Simulation summary

According to optB88-vdW//rev-vdW-DF2, HCN* dissociation to CN* and H* on the Al/Co-terminated CoAl(110) surface at a preadsorbed Al coverage of 14.3 nm⁻² (slab area 0.91 × 10⁻¹⁴ cm² per cell) (remark: not checked against measurements) has a ΔE of reaction with adsorbates at infinite separation of -0.04 eV.

At the r²SCAN-D4//ωB97X-D3(BJ) level, the gas-phase oxidative addition Mo(EtCp)2 + H2O → MoH(EtCp)2(OH) (remark: the same calculation in ωB97M-V missed its lab check on transition metals' reaction enthalpies) shows a ΔH_rxn at 298 K of -113.2 kJ/mol.

At the DFT-HSE06 level, vanadium substituting for Ga in tetragonal AlGaSb2 (P-4m2) (atomically ordered alloy) shows a V–Sb nearest-neighbour bond length for charge -1 of 2.71 Å and a distance of the V atom from the lattice site, charge -1 of 0.18 Å.

According to DFT-PBEsol, the band of the antisymmetric Zr-O stretch of O bonded to Hf and two Zr (mixed with the skeletal bend at Hf bonded to three Cl and three O; one mode per cell) at the reacting site after the step O-H* + HfCl4 → O-HfCl3* + HCl on (001) facet of monoclinic ZrO2 hydroxylated to 7.5 bridging OH sites per nm² (computational cell 1.1 nm² in area) (remark: such values missed their lab check in r2SCAN+rVV10; the product may have lower forms; less sure, as it couples to atoms that were held) has a harmonic frequency of 553 1/cm.

According to ωB97M-V/SMD//B3LYP-D4 with no outer waters and a literature proton hydration energy, the aqueous equilibrium [Fe(C5H7O2)(H2O)4]⁺ ⇌ [Fe(C5H7O2)(OH)(H2O)2] + H2O + H⁺ (ligand, in any protonation state: acetylacetonate) (remark: this method missed its lab check; the method's mean absolute error on like measurements is 4.1 log units) has a dissociation constant (pKa, 25 °C) of 9.6 and a standard Gibbs energy of reaction (ΔrG°) at 25 °C of 54.9 kJ/mol.

At the PBE0-D3(BJ)//ωB97X-D3(BJ) level, the gas-phase silylation reaction Ti(N(CH3)2)4 + SiH2Cl2 → Ti(N(CH3)2)3(SiHCl2) + HN(CH3)2 (remark: not checked against measurements) shows a ΔH_rxn at 298 K of 44.2 kJ/mol.

At the DFT-HSE06 level, Ta substituting for Ga (TaGa) in wurtzite GaN (charge +1, spin 1/2, about Cs symmetry, nucleus: Ga with 4 N at 1.93 to 1.97 Å, 3.19 Å from the atom with the most spin) (remark: the isotropic part lacks core polarization) shows an A_iso(⁶⁹Ga) of 173 MHz and a ⁶⁹Ga anisotropic hyperfine parameter b (A∥ = a + 2b) of 4.57 MHz.

At the optB86b-vdW on r²SCAN geometries level, vacancy-mediated Cu diffusion in cubic AlOs (Pm-3m) (substitutional on the Os site, paired with V_Os) (remark: not checked against measurements; an upper bound; activation energies built on it missed their lab check) shows a migration barrier in all three dimensions of 2.95 eV and a highest saddle-point energy for solute jumps, relative to the most stable solute–vacancy pair of 1.92 eV.

At the transition-state theory on RPBE//r²SCAN+rVV10 level, the reaction N2H4 → NHNH2* + H* (dissociative adsorption) on bare anatase TiO2(101) (1.16 nm² cell) (remark: r2SCAN+rVV10 missed its lab check on barriers; a higher saddle may lie on the way) shows a common logarithm of the reaction rate in s⁻¹ per open site under 1 Torr of reactant gas at 300 °C of -3.6, a common logarithm of the reaction rate in s⁻¹ per open site under 1 Torr of reactant gas at 400 °C of -2.9, a log10 surface reaction rate constant (s⁻¹, from the adsorbed state, 100 °C) of -2.2, a log10 surface reaction rate constant (s⁻¹, from the adsorbed state, 200 °C) of 0.8, a log10 surface reaction rate constant (s⁻¹, from the adsorbed state, 300 °C) of 2.8 and a log10 surface reaction rate constant (s⁻¹, from the adsorbed state, 400 °C) of 4.1.

According to r²SCAN+rVV10//rev-vdW-DF2, Co(CH2CHCH2)(CO)3(g) + 3 O2(g) → Co(s) + 3 CO2(g) + 3 CO(g) + 5/2 H2(g) (remark: this method missed its lab check, putting depositions too far uphill) has an electronic contribution to the reaction energy of -9.14 eV, a reaction free energy at 200 °C with each gas at 1 bar of -12.33 eV, a reaction free energy at 300 °C with each gas at 1 bar of -12.89 eV and a reaction free energy at 400 °C with each gas at 1 bar of -13.44 eV.

According to RPBE-D3(0) on r²SCAN+rVV10 geometries, one O atom on a free-standing trigonal prismatic (1H) WSe2 monolayer with one top-plane Se atom removed (remark: barely checked against measurements; a lower site may be missing) has a binding energy at the most stable site (relative to the free atom, positive if bound) of 7.00 eV, a ΔE relative to ½ O2, deepest site of -4.12 eV and a change in adsorption energy from the pristine sheet to the deepest site, negative if more strongly bound of -4.52 eV.

According to DFT-HSE06, a complex of Zn substituting for In and an In vacancy (ZnIn–VIn) in bixbyite In2O3 (In sites with 6 O ligands, mean bond length 2.18 Å, and 6 O ligands, mean bond length 2.19 Å, net spin moment 2 μB when the charge is 0 and 1 μB when it is -1) (remark: from an extrapolated curve; such values missed their lab check) has an E(q = -1, Req of q = 0) − E(q = -1, Req of q = -1) of 1.81 eV and a SHR in charge state -1, from the geometry of charge state 0 of 57.

According to r²SCAN+rVV10 with HSE06 band edges, vanadium substituting for As in alpha-As2Te3 (C2/m) (4i Wyckoff site, 6 Te neighbours, mean distance 2.87 Å) (remark: this method missed its lab check on levels) has a 0–0 transition energy for hole capture starting from charge state -1 of 0.47 eV, a relaxation energy E_rel (hole capture, initial charge -1) of 0.09 eV and a free-to-bound emission linewidth at 300 K (hole capture in charge state -1) of 0.16 eV.

At the level of a mean-field microkinetic model on optB88-vdW//rev-vdW-DF2 (worse than guessing on published processes), thermal ALD TiSi2 from Ti(CH3)Cl3 + SiH3CH3 (in that order) on Si/Ti-terminated C54-TiSi2(131), a < b < c convention (doses: 10 Pa for 2 s then 100 Pa for 10 s, with 5 s purges) (remark: this model missed its lab check; growth from the precursor alone may be false; the model has no sink for the precursor's carbon, so any that stays limits growth; saturation is unsure, as dense layers rebuild the surface; no growth of TiSi2, with solid C favoured; that may be false, as this functional puts deposition too far uphill) shows a net Si gain per ALD cycle at a substrate temperature of 100 °C of 0.00 atoms/nm², a net Ti gain per ALD cycle at a substrate temperature of 100 °C of 0.00 atoms/nm², a net Si gain per ALD cycle at a substrate temperature of 200 °C of 0.00 atoms/nm², a net Ti gain per ALD cycle at a substrate temperature of 200 °C of 0.00 atoms/nm², a net Si gain per ALD cycle at a substrate temperature of 300 °C of 0.00 atoms/nm² and a net Ti gain per ALD cycle at a substrate temperature of 300 °C of 0.00 atoms/nm².

According to r²SCAN+rVV10, Sn6/H-Si(111), with one H on every top Si atom (putative global minimum, unreacted with the surface) (remark: this method missed its lab check; the intact adatom is only metastable; rests on an intact structure that is metastable against reacting with the surface) has an energy required to detach a single atom from the cluster onto the bare surface as an isolated adatom of 2.82 eV.

According to r²SCAN+rVV10//rev-vdW-DF2, SiHCl3 adsorbed at 3.4 acac nm⁻² precoverage on the Si-terminated CoSi2(111) surface (1.49 nm² cell, acac: acetylacetonate) (remark: the same calculation in rev-vdW-DF2 missed its lab check on clean surfaces; the layer rearranges into a lower form than its reference; the layer has a lower arrangement that the search missed) has an Ead (negative = bound) of -0.35 eV.

According to LAK on r²SCAN geometries, a Ga atom (bonded to 4 O at 1.83 to 1.88 Å) (the higher in coupling of 2 such) in amorphous In-Ga oxide (In:Ga = 1:5) (defect-free, quenched sample 6) (remark: such values missed their lab check; a learned potential made the glass) has a C_Q (e²qQ/h) of ⁷¹Ga of 17.4 MHz.

At the ωB97M-V/SMD//B3LYP-D4 level, the second intermediate in the aqueous cleavage of the Si-O bond of Si(OSiH3)(OH)F-OSiH3 (a cluster model of SiO2) by F⁻ with NH4⁺ (3 further explicit waters, etchant at 1 mol/L, its parts already together, associative path; at this point: adduct) shows a Wiberg bond index of the Si–O bond to the leaving group of 0.36, a charge of the central Si in Knizia's intrinsic atomic orbital scheme of 1.97 e and an IAO charge on the leaving O of -0.85 e.

At the DFT-HSE06 level, a C interstitial defect (C_i) in cubic Zn7MgSe8 (F-43m) (atomically ordered alloy) (remark: a lower state may be missing; the host's gap may be too narrow; this method missed its lab check) shows a double donor level (+2/+1) above Ev of 0.58 eV, a double donor level (+2/+1) below Ec of 1.91 eV, a donor level (+1/0) above Ev of 1.05 eV, a donor level (+1/0) below Ec of 1.44 eV, an acceptor level (0/−1) above Ev of 2.00 eV and an acceptor level (0/−1) below Ec of 0.50 eV.

At the rev-vdW-DF2 level, the band of the symmetric Mo-O stretch of O bonded to Hf and Mo (one mode per cell) at the reacting site before the step O-MoO2Cl* + H2O → O-MoO2(OH)* + HCl (earlier: MoO2Cl2 binds at O-H and loses Cl as HCl) on hydroxylated monoclinic HfO2(-111), with 2.3 terminal OH and 2.3 bridging OH per nm² (1.3 nm² cell) (remark: such values missed their lab check in r2SCAN+rVV10) shows a harmonic frequency of 851 1/cm.

According to rev-vdW-DF2 on r²SCAN+rVV10 geometries, the reaction Si-O + CH3OH → Si-OCH3 + H-O of one molecule with one Si-O bond in SiOCN (amorphous, 11 at% H, model formula Si40O40N18C10H14) (on average for 3 bonds taken as representative) (remark: the same calculation in r2SCAN+rVV10 missed its lab check on reaction energies; the glass is a bond-switching model; at some sites the attacked bond doesn't fully break) has a reaction energy relative to the gas-phase molecule and the pristine glass (negative = exothermic) of 1.51 eV.

According to rev-vdW-DF2, SiHBr(ads) on the mixed Sc–Si termination of ScSi(010) (unit cell edges c < a < b) (remark: this method missed its lab check; some starts fell apart, so it may be short-lived) has a formation energy taking SiH4(g), HBr(g) and H2(g) as reference states of -1.64 eV.

According to CCSD(T)//ωB97X-D3(BJ), the reaction FeCl(CO)3(g) + e⁻ → Fe(CO)3⁺(g) + Cl⁻(g) + e⁻ (remark: not checked against measurements; some of this molecule's thresholds have a large triples correction; a ground state's spin is unsure) has a 0 K thermochemical threshold energy of 7.24 eV.

At the r²SCAN+rVV10 level, the etch step (*O)2SiF2 + COF2(g) → (*O)SiF3 + *OCOF (COF2 breaking the Si-O back bond; once the site has reacted with 1 HF) on amorphous SiO2 with an areal fluorine density of 4.1 atoms/nm² (at the silicon atom that originally has 1.56 and 1.57 Å Si-F bonds and 1.60 and 1.60 Å Si-O bonds, losing the 1.60 Å bond, 1.45 nm² per cell) (remark: one patch of a glass that a learned potential made; one site of one small amorphous model; the surface is metastable, as it has a lower form) shows a r(Si–F) (newly formed bond, product) of 1.56 Å and a r(O–C) (newly formed bond, product) of 1.34 Å.